DFT results

We ran r²SCAN on Sc7Si2Te2 in Imm2 and found that its bulk modulus is 77 GPa.
We ran r²SCAN on La2Ni4GeSb3 in P-4m2 and found that its volume is 19 Å³/atom.
We ran r²SCAN on the (001) surface of Y2SiTe in I41/amd and found that its work function is 3.9 eV.
When ordered ZnSe0.2S0.8 in I-4m2 is calculated with HSE06+D3, the magnetic moment is 0.0 μB/atom.
When Ti2Sn in P6_3/mmc is calculated with PBEsol, the computed band gap is 0.0 eV.
When Sr3Ga2O6 in R-3 is calculated with HSE06, the computed band gap is 4.5 eV.
When SrSiTeO6 in P312 is calculated with HSE06, the computed least direct gap is 5.72 eV.
When the (10-10) ZrSn2 surface in P6_222 is calculated with r²SCAN, the surface energy is 1.2 J/m2.
When ordered Mg0.2Zn0.8Te in P3m1 is calculated with the study of doping limits (r2SCAN+rVV10, against HSE06's band edges), the n-type doping limit below the conduction-band bottom is 0.41 eV.
When TiMoC2 in P6_3/mmc is calculated with r²SCAN, the shear modulus is 220 GPa and the Young's modulus is 535 GPa.
When double perovskite Ca2ScNbO6 is calculated with HSE06, the computed least direct gap is 4.91 eV.
We ran r²SCAN on the (103) CuHgTe2 surface in I-42d (remark: on (103), next to Cu and Te) and found that its energy of H2's fragments side by side in r2SCAN is 0.39 eV.